Compound & Space group & Case & Method & Remark & Result \\
\hline
Sb$_2$SeTe$_2$ & R$\bar{3}$m, No. 166 & ultrathin sheet, 3 layers thick & r2SCAN+D4 & doubtful & ionisation energy 4.60 eV \\
WTe$_2$ & - & ultrathin sheet & DFT (PBE) & - & EA 3.58 eV \\